Relaxed structures from a DFT study of these cases:
- bis(ethylcyclopentadienyl)manganese adsorbed on amorphous Si3N4 with 4.3 NH2 and 4.3 NH per nm²
- the reaction N-H* + Mn(EtCp)2 → N-Mn(EtCp)* + EtCpH (Mn(EtCp)2 = bis(ethylcyclopentadienyl)manganese) on amorphous Si3N4 with 4.3 NH2 and 4.3 NH per nm²

They can include metastable forms and reference structures, such as a clean host or a free molecule. Learned potentials proposed many of the starting structures, and made any amorphous part.

A slab (H28N46Si31), relaxed in r2SCAN+rVV10 with the first 39 atoms held:
105
Lattice="10.7284 0 0 0.5929 10.8538 0 0 0 32.5" pbc="T T F"
H 2.188 4.547 6
H 5.754 2.33 6.18
H 10.494 4.26 6.169
H 3.997 7.335 6.398
H 6.981 8.052 6.418
H 3.483 2.948 6.589
H 6.258 10.457 6.727
H 5.228 4.858 6.786
Si 1.007 4.578 6.898
H 1.956 8.568 7.009
H 10.335 1.802 7.178
N 3.734 6.919 7.282
Si 5.192 1.868 7.478
N 3.711 2.662 7.536
N 8.811 6.255 7.483
H 2.967 10.382 7.474
N 5.474 0.144 7.553
H 8.732 0.884 7.606
H 11.187 8.916 7.608
N 0.959 6.191 7.706
Si 7.428 7.49 7.714
N 8.138 0.096 7.828
Si 4.791 5.75 7.882
Si 2.231 7.385 7.867
N 10.335 8.554 8.019
N 1.193 3.546 8.276
Si 10.277 6.88 8.401
N 3.258 10.443 8.433
Si 10.619 2.415 8.501
N 6.178 6.616 8.522
Si 6.696 0.455 8.708
N 6.376 2.136 8.84
Si 2.89 3.427 8.774
Si 9.291 9.658 8.783
Si 8.696 4.95 8.914
N 7.897 8.588 8.904
N 9.094 3.269 8.985
N 3.942 4.813 9.137
N 2.371 7.853 9.543
Si 2.26 0.795 9.617
N 0.538 1.134 9.559
Si 3.487 9.26 9.627
Si 7.498 3.028 9.837
N 9.798 5.966 9.785
N 7.273 4.739 9.89
N 3.067 2.266 10.007
N 4.98 8.624 9.999
Si 6.639 8.916 10.04
Si 6.425 6.197 10.215
N 7.101 10.53 10.345
N 9.645 10.518 10.317
Si 3.917 5.096 10.823
N 3.429 10.558 10.805
Si 10.525 0.267 10.897
Si 1.963 7.065 11.1
N 7.039 7.587 11.095
N 5.013 6.282 11.247
N 2.291 5.342 11.269
Si 10.036 5.743 11.443
N 7.791 2.458 11.457
Si 8.424 10.338 11.511
Si 3.645 2.45 11.634
N 4.625 3.793 11.604
Si 4.701 7.942 11.613
N 0.966 9.681 11.612
N 10.528 4.111 11.799
N 11.11 7.052 11.762
N 3.035 7.988 12.145
N 4.742 1.272 12.245
N 10.482 1.357 12.265
Si 9.441 2.778 12.273
Si 4.383 10.704 12.258
Si 1.446 4.258 12.395
Si 10.637 8.575 12.423
N 8.958 8.862 12.376
Si 6.454 1.778 12.537
H 5.099 4.014 12.475
N 8.721 6.016 12.502
Si 7.921 7.504 12.539
N 2.22 2.7 12.612
N 5.269 9.275 12.581
Si 2.147 9.365 12.839
N 7.386 0.391 12.9
Si 1.264 1.385 13.241
H 8.609 5.333 13.244
N 2.954 10.826 13.312
H 5.753 9.11 13.458
H 7.84 10.667 13.716
N 6.211 2.892 13.815
N 9.047 3.231 13.906
N 0.861 8.812 13.876
N 1.399 4.955 13.975
H 1.433 5.963 14.031
N 7.039 7.625 14.035
H 6.983 3.434 14.176
H 6.429 6.847 14.258
H 9.886 3.578 14.367
H 8.692 2.467 14.471
H 5.459 2.741 14.468
H 0.953 8.15 14.631
H 1.993 4.534 14.672
H 7.632 7.8 14.837
N 0.754 1.724 14.852
H 10.648 1.218 15.12
H 1.469 1.526 15.542

A slab (C7H36MnN46Si31, net moment 5 μB), relaxed in r2SCAN+rVV10 with the first 39 atoms held:
121
Lattice="10.7284 0 0 0.5929 10.8538 0 0 0 32.5" pbc="T T F"
H 2.188 4.547 6
H 5.754 2.33 6.18
H 10.494 4.26 6.169
H 3.997 7.335 6.398
H 6.981 8.052 6.418
H 3.483 2.948 6.589
H 6.258 10.457 6.727
H 5.228 4.858 6.786
Si 1.007 4.578 6.898
H 1.956 8.568 7.009
H 10.335 1.802 7.178
N 3.734 6.919 7.282
Si 5.192 1.868 7.478
N 3.711 2.662 7.536
N 8.811 6.255 7.483
H 2.967 10.382 7.474
N 5.474 0.144 7.553
H 8.732 0.884 7.606
H 11.187 8.916 7.608
N 0.959 6.191 7.706
Si 7.428 7.49 7.714
N 8.138 0.096 7.828
Si 4.791 5.75 7.882
Si 2.231 7.385 7.867
N 10.335 8.554 8.019
N 1.193 3.546 8.276
Si 10.277 6.88 8.401
N 3.258 10.443 8.433
Si 10.619 2.415 8.501
N 6.178 6.616 8.522
Si 6.696 0.455 8.708
N 6.376 2.136 8.84
Si 2.89 3.427 8.774
Si 9.291 9.658 8.783
Si 8.696 4.95 8.914
N 7.897 8.588 8.904
N 9.094 3.269 8.985
N 3.942 4.813 9.137
N 2.371 7.853 9.543
Si 2.265 0.796 9.615
N 0.546 1.14 9.556
Si 3.491 9.262 9.628
Si 7.49 3.03 9.837
N 9.789 5.974 9.791
N 7.274 4.74 9.89
N 3.085 2.263 9.993
N 4.985 8.623 10.001
Si 6.645 8.915 10.046
Si 6.426 6.199 10.215
N 7.109 10.53 10.345
N 9.654 10.53 10.313
Si 3.927 5.095 10.826
N 3.432 10.56 10.804
Si 10.54 0.274 10.904
Si 1.963 7.072 11.109
N 7.062 7.575 11.088
N 5.015 6.287 11.249
N 2.302 5.343 11.296
Si 10.019 5.758 11.445
N 7.776 2.466 11.462
Si 8.435 10.35 11.507
Si 3.654 2.45 11.618
N 4.647 3.793 11.606
Si 4.694 7.946 11.615
N 0.976 9.675 11.596
N 10.499 4.124 11.812
N 11.108 7.048 11.779
N 4.745 1.27 12.219
Si 9.449 2.737 12.241
N 3.035 7.988 12.15
N 10.505 1.362 12.265
Si 1.43 4.223 12.346
Si 4.383 10.705 12.259
Si 10.641 8.59 12.426
N 8.963 8.878 12.372
H 5.087 4.036 12.488
N 8.701 6.018 12.524
Si 7.917 7.53 12.545
Si 6.448 1.765 12.56
N 2.221 2.706 12.566
N 5.282 9.278 12.569
Si 2.15 9.377 12.838
N 7.399 0.394 12.903
Si 1.304 1.397 13.338
N 2.969 10.815 13.321
H 8.858 5.607 13.438
H 5.722 9.104 13.466
H 7.879 10.673 13.725
N 6.111 2.781 13.919
N 9.09 3.046 13.935
N 0.866 8.833 13.866
N 1.31 4.863 14.007
H 1.009 5.836 14.016
N 7.048 7.661 14.037
H 8.398 3.77 14.094
H 6.492 6.864 14.318
H 8.764 2.198 14.394
H 5.223 2.572 14.355
H 2.214 4.833 14.473
H 6.784 3.036 14.623
H 0.942 8.224 14.664
H 7.592 7.974 14.831
N 0.91 1.795 14.907
H 9.747 7.135 15.07
Mn 10.732 3.509 15.329
H 1.072 1.063 15.585
H 7.406 5.448 15.887
C 9.951 6.946 16.133
H 11.038 7.027 16.255
C 8.26 4.981 16.363
C 9.534 5.562 16.517
H 9.577 9.04 16.613
H 8.193 7.964 16.911
H 7.445 3.002 16.998
C 8.275 3.696 16.951
C 9.282 8.046 16.961
C 10.348 4.627 17.219
C 9.557 3.464 17.476
H 0.588 4.847 17.655
H 9.871 2.6 18.044
H 9.554 7.952 18.013

A slab (C7H36MnN46Si31, net moment 5 μB), relaxed in r2SCAN+rVV10 with the first 39 atoms held:
121
Lattice="10.7284 0 0 0.5929 10.8538 0 0 0 32.5" pbc="T T F"
H 2.188 4.547 6
H 5.754 2.33 6.18
H 10.494 4.26 6.169
H 3.997 7.335 6.398
H 6.981 8.052 6.418
H 3.483 2.948 6.589
H 6.258 10.457 6.727
H 5.228 4.858 6.786
Si 1.007 4.578 6.898
H 1.956 8.568 7.009
H 10.335 1.802 7.178
N 3.734 6.919 7.282
Si 5.192 1.868 7.478
N 3.711 2.662 7.536
N 8.811 6.255 7.483
H 2.967 10.382 7.474
N 5.474 0.144 7.553
H 8.732 0.884 7.606
H 11.187 8.916 7.608
N 0.959 6.191 7.706
Si 7.428 7.49 7.714
N 8.138 0.096 7.828
Si 4.791 5.75 7.882
Si 2.231 7.385 7.867
N 10.335 8.554 8.019
N 1.193 3.546 8.276
Si 10.277 6.88 8.401
N 3.258 10.443 8.433
Si 10.619 2.415 8.501
N 6.178 6.616 8.522
Si 6.696 0.455 8.708
N 6.376 2.136 8.84
Si 2.89 3.427 8.774
Si 9.291 9.658 8.783
Si 8.696 4.95 8.914
N 7.897 8.588 8.904
N 9.094 3.269 8.985
N 3.942 4.813 9.137
N 2.371 7.853 9.543
Si 2.265 0.796 9.615
N 0.546 1.141 9.557
Si 3.491 9.262 9.628
Si 7.49 3.03 9.837
N 9.789 5.974 9.79
N 7.274 4.74 9.89
N 3.085 2.262 9.992
N 4.985 8.623 10.001
Si 6.645 8.914 10.047
Si 6.426 6.199 10.215
N 7.109 10.53 10.345
N 9.655 10.531 10.313
Si 3.927 5.095 10.825
N 3.432 10.559 10.804
Si 10.54 0.274 10.905
Si 1.963 7.072 11.109
N 7.063 7.575 11.088
N 5.015 6.287 11.249
N 2.302 5.343 11.295
Si 10.02 5.758 11.445
N 7.775 2.466 11.461
Si 8.435 10.35 11.507
Si 3.654 2.45 11.617
N 4.646 3.792 11.605
Si 4.695 7.946 11.616
N 0.976 9.675 11.598
N 10.499 4.124 11.811
N 11.108 7.048 11.779
N 4.745 1.269 12.218
Si 9.448 2.737 12.24
N 3.035 7.988 12.15
N 10.505 1.363 12.266
Si 1.43 4.223 12.346
Si 4.383 10.705 12.259
Si 10.642 8.59 12.426
N 8.964 8.878 12.373
H 5.086 4.036 12.487
N 8.701 6.017 12.525
Si 7.918 7.53 12.546
Si 6.447 1.765 12.56
N 2.221 2.705 12.564
N 5.282 9.278 12.569
Si 2.15 9.376 12.84
N 7.399 0.394 12.903
Si 1.304 1.397 13.34
N 2.969 10.815 13.321
H 8.864 5.612 13.439
H 5.721 9.104 13.468
H 7.88 10.673 13.726
N 6.109 2.779 13.919
N 9.085 3.05 13.932
N 0.866 8.831 13.868
N 1.311 4.862 14.005
H 1.005 5.833 14.015
N 7.052 7.662 14.04
H 8.393 3.776 14.084
H 6.497 6.864 14.323
H 8.753 2.205 14.391
H 5.219 2.571 14.352
H 2.213 4.835 14.474
H 6.78 3.033 14.626
H 0.943 8.219 14.663
H 7.598 7.977 14.831
N 0.91 1.793 14.91
H 9.768 7.101 15.072
Mn 10.726 3.503 15.33
H 1.076 1.058 15.583
H 7.422 5.434 15.881
C 9.978 6.911 16.133
H 11.066 6.982 16.248
C 8.269 4.962 16.364
C 9.549 5.531 16.519
H 9.626 9.008 16.614
H 8.234 7.945 16.92
H 7.432 2.995 17.005
C 8.269 3.68 16.96
C 9.323 8.018 16.964
C 10.35 4.592 17.234
C 9.546 3.439 17.493
H 0.59 4.806 17.673
H 9.6 7.921 18.015
H 9.848 2.573 18.063

A slab (C14H46MnN46Si31, net moment 1 μB), relaxed in r2SCAN+rVV10 with the first 39 atoms held:
138
Lattice="10.7284 0 0 0.5929 10.8538 0 0 0 32.5" pbc="T T F"
H 2.188 4.547 6
H 5.754 2.33 6.18
H 10.494 4.261 6.169
H 3.997 7.335 6.398
H 6.981 8.052 6.418
H 3.483 2.948 6.589
H 6.258 10.457 6.727
H 5.228 4.859 6.786
Si 1.007 4.577 6.898
H 1.956 8.568 7.009
H 10.335 1.802 7.179
N 3.734 6.919 7.282
Si 5.192 1.868 7.478
N 3.711 2.662 7.536
N 8.811 6.255 7.483
H 2.967 10.382 7.474
N 5.474 0.144 7.553
H 8.732 0.884 7.606
H 11.187 8.916 7.608
N 0.959 6.191 7.706
Si 7.428 7.49 7.714
N 8.138 0.096 7.828
Si 4.791 5.75 7.882
Si 2.231 7.385 7.867
N 10.335 8.554 8.019
N 1.193 3.546 8.275
Si 10.277 6.88 8.401
N 3.258 10.443 8.433
Si 10.619 2.415 8.501
N 6.178 6.616 8.522
Si 6.697 0.455 8.707
N 6.376 2.136 8.839
Si 2.889 3.427 8.774
Si 9.291 9.658 8.783
Si 8.696 4.95 8.914
N 7.897 8.588 8.904
N 9.094 3.269 8.985
N 3.942 4.813 9.137
N 2.371 7.853 9.543
Si 2.264 0.796 9.615
N 0.543 1.142 9.563
Si 3.483 9.26 9.628
Si 7.495 3.029 9.842
N 9.796 5.968 9.79
N 7.276 4.743 9.898
N 3.079 2.263 9.999
N 4.978 8.623 9.987
Si 6.633 8.923 10.031
Si 6.42 6.201 10.218
N 7.104 10.532 10.34
N 9.651 10.532 10.304
Si 3.919 5.091 10.824
N 3.424 10.557 10.805
Si 10.529 0.272 10.896
Si 1.973 7.066 11.101
N 7.007 7.606 11.116
N 5.009 6.279 11.248
N 2.296 5.342 11.27
N 7.781 2.455 11.461
Si 10.036 5.747 11.452
Si 8.435 10.335 11.496
Si 3.652 2.448 11.625
N 4.638 3.79 11.605
Si 4.717 7.945 11.612
N 0.971 9.684 11.604
N 10.519 4.112 11.818
N 0.392 7.048 11.76
N 3.043 7.997 12.136
N 4.735 1.261 12.233
N 10.476 1.357 12.272
Si 9.425 2.774 12.274
N 8.983 8.858 12.33
Si 4.368 10.706 12.26
Si 1.456 4.263 12.39
Si 10.651 8.573 12.41
Si 6.444 1.753 12.546
H 5.072 4.032 12.489
N 8.732 6.043 12.529
Si 7.928 7.53 12.539
N 2.222 2.702 12.584
N 5.234 9.277 12.605
Si 2.148 9.368 12.834
N 7.376 0.362 12.884
Si 1.264 1.405 13.227
H 8.557 5.316 13.216
H 5.935 9.215 13.334
N 2.932 10.84 13.309
H 7.891 10.668 13.729
N 6.199 2.776 13.88
N 8.997 3.221 13.901
N 0.864 8.809 13.871
N 1.553 4.982 13.956
N 7.084 7.777 14.033
H 1.132 5.895 14.062
H 6.845 3.485 14.181
H 6.281 7.211 14.273
H 8.498 2.504 14.417
H 5.326 2.793 14.381
H 9.848 3.414 14.422
H 4.229 5.736 14.605
H 0.984 8.124 14.604
H 1.291 4.373 14.721
N 0.79 1.846 14.836
H 7.687 7.818 14.845
H 4.229 0.291 15.201
H 10.754 1.286 15.197
H 6.88 5.497 15.211
H 4.528 8.672 15.172
H 1.56 1.771 15.491
C 4.667 5.256 15.472
C 6.048 5.159 15.811
H 6.254 10.332 15.843
C 5.194 10.528 16.021
C 4.4 9.226 16.107
H 3.331 9.449 16.177
H 8.85 4.84 16.278
C 3.925 4.633 16.501
H 2.847 4.595 16.556
H 4.522 0.247 16.947
C 6.166 4.463 17.059
H 7.031 8.367 17.165
Mn 5.127 6.227 17.33
C 4.802 8.383 17.282
H 7.642 2.981 17.417
C 8.644 4.882 17.35
C 4.832 4.15 17.478
H 8.467 5.926 17.617
C 7.439 4.02 17.711
C 6.13 8.038 17.662
H 9.539 4.541 17.872
H 2.845 7.82 18.163
C 3.924 7.771 18.208
H 4.564 3.646 18.396
H 7.3 4.004 18.796
C 6.071 7.23 18.842
C 4.691 7.061 19.175
H 6.916 6.851 19.4
H 4.297 6.508 20.015
